Calculated properties

LaV₃O₆ [C2/m]
functional: r2SCAN+U
highest magnetic moment on any atom: 1.47 μB
spontaneous magnetization: 0.00 T
min(E_non-FM) − E_FM: -77 meV per magnetic atom

TaNiB [Pnma], double counting: fixed, bands: r2scan, kelvin: 600
functional: r2SCAN+DMFT at 600 K with a fixed double counting, paramagnetic
paramagnetic DMFT band gap: 0.0 eV
DMFT mass enhancement: 1.09
linear specific-heat coefficient γ (DMFT, per f.u.): 0.5 mJ/(mol K²)
largest screened local moment along one axis from paramagnetic DMFT: 0.01 μB
max. local √⟨m_z²⟩ (DMFT): 1.06 μB

AuRe3Se4 [P-1]
functional: HSE06
theoretical band-gap energy: 0.40 eV

CeYO₃ [Pnma]
functional: r²SCAN
remark: the magnetic order is undecided
highest magnetic moment on any atom: 0.94 μB
spontaneous magnetization: 0.15 T
min(E_non-FM) − E_FM: 0.0 meV per magnetic atom

Ti5V2MnC8 [I4/mmm], double counting: fixed, bands: pbesol, kelvin: 600
functional: PBEsol+DMFT at 600 K with a fixed double counting
magnetic-ion contribution to the states at the poorer edge of the DMFT gap (0 if there is no gap or a wide band sets it): 0.00 %

Sr₂Al₂TiO₇(201) surface [P4̄2₁m]
functional: r²SCAN
surface energy: 1.03 J m⁻²

Mn₂TiSn [Fm3̄m]
functional: r²SCAN
net magnetic moment μ: 1.28 μB/atom

Mn3AlAs3 [P42/mnm]
functional: r2SCAN+rVV10
volumetric mass density: 4.77 g cm⁻³
cohesive energy (E_coh): 3.62 eV atom⁻¹

Cr₂CoGa [P4₂/mmc]
functional: r²SCAN
V/N: 13.0 Å3/atom

Nb₂MoO₇ [I4mm]
functional: r2SCAN+rVV10
V/N: 13.0 Å3/atom

rock-salt yttrium phosphide [Fm3̄m]
functional: r2SCAN+rVV10
volumetric mass density: 4.38 g cm⁻³
cohesive energy (E_coh): 5.83 eV atom⁻¹
total DOS at the Fermi energy: 0.077 per eV per atom
expt.: density = 4.32 g/cm³ (X-ray), cohesive energy = 1051 kJ/mol (heats of formation)

ZnRu2O5 [C2/c]
functional: r²SCAN
volumetric mass density: 6.68 g cm⁻³
ΔE vs. competing phases: 152 meV atom⁻¹
cohesive energy (E_coh): 4.69 eV atom⁻¹
total DOS at the Fermi energy: 0.27 per eV per atom

BaLa₂SnTe₂ [Cmcm]
functional: r²SCAN
V/N: 36.5 Å3/atom

Ni₇Fe₂₂O₄₀ [C2]
functional: r2SCAN+U
G: 73 GPa
Young's modulus (Y): 195 GPa

nickel ferrite [C2/m]
functional: HSE06
ΔH_f: -1.69 eV atom⁻¹
expt.: NiFe2O4 (trevorite, Fd-3m): formation enthalpy = -1070.5 kJ/mol (298 K)

Cs2CdGe4 [Fddd]
functional: r²SCAN
theoretical band-gap energy: 1.20 eV

SrMgAsF [P4/nmm]
functional: HSE06
ΔH_f: -2.19 eV atom⁻¹

La₃PdAlS₇ [P6₃]
functional: HSE06
theoretical smallest valence-to-conduction band separation at the same k-point: 1.40 eV

TiRu₂ [Cm]
functional: r²SCAN
V/N: 14.1 Å3/atom

MgSn₁₈S₄₁ [P1]
functional: r2SCAN+rVV10
ΔH_f: -0.47 eV atom⁻¹

Li₂Mn(CO₃)₂(O₂) [P1̄]
functional: r2SCAN+U
G: 35 GPa
Young's modulus (Y): 87 GPa

silica [I4/mcm]
functional: r²SCAN
net magnetic moment μ: 0.00 μB/atom

MnCoAl(001) surface [P4mm]
functional: r²SCAN
surface energy: 1.68 J m⁻²

Fe₃Zn₃As₄ [Pmm2]
functional: r2SCAN+rVV10
highest magnetic moment on any atom: 3.04 μB
magnitude of the spin polarization at the Fermi level: 13 %